Q: What does vdW-DF2 give for NdPd3S4 (space group Pm-3n, no. 223)?
A: The density of electronic states g(E) within roughly 0.4 eV on either side of the Fermi level is 0.532 states/eV per atom, the spin polarisation in the vicinity of the Fermi level is 49.43 % and the largest local spin magnetic moment μ_spin is 2.947 μB.

Task: estimate the HISS result for Fe5Al8 (space group I-43m).
Answer: density of electronic states g(E) within roughly 0.4 eV on either side of the Fermi level 0.255 states/eV per atom, spin polarisation in the vicinity of the Fermi level 5.75 % and largest local spin magnetic moment μ_spin 2.890 μB

Task: estimate the MS-PBEl result for Cu2CoSiO5 (space group C2/m, no. 12).
Answer: density of electronic states g(E) within roughly 0.4 eV on either side of the Fermi level 0.512 states/eV per atom, spin polarisation in the vicinity of the Fermi level -22.26 % and largest local spin magnetic moment μ_spin 2.627 μB

Task: estimate the hybrid DFT (HSE06) result for a Fe dopant on a Cu site (FeCu) in Ba2CuZn (space group P6_3/mmc, no. 194) (1 out of 8).
Answer: density of electronic states g(E) within roughly 0.4 eV on either side of the Fermi level 0.715 states/eV per atom and largest local spin magnetic moment μ_spin 3.375 μB

Q: What does DFT (r2SCAN) give for Zr2VFe3 (space group P6_3/mmc, no. 194) (remark: doubtful)?
A: The density of electronic states g(E) within roughly 0.4 eV on either side of the Fermi level is 0.811 states/eV per atom, the spin polarisation in the vicinity of the Fermi level is 14.65 % and the largest local spin magnetic moment μ_spin is 2.442 μB.

Task: estimate the HISS result for an Ag dopant on a Pd site (AgPd) (site 2 of 3) in Pd5AuAl6 (space group P2/m, no. 10) (1 out of 20).
Answer: density of electronic states g(E) within roughly 0.4 eV on either side of the Fermi level 0.219 states/eV per atom

Task: estimate the DFT (r2SCAN) result for a neutral C interstitial (C_i) in Y5C (space group R-3m, no. 166) (24 atoms/cell).
Answer: density of electronic states g(E) within roughly 0.4 eV on either side of the Fermi level 1.087 states/eV per atom

Task: estimate the DFT (PBEsol) result for a Ba dopant on a Sr site (BaSr) (site 1 of 2) in SrSn3 (space group R-3m, no. 166) (1 out of 8).
Answer: density of electronic states g(E) within roughly 0.4 eV on either side of the Fermi level 0.461 states/eV per atom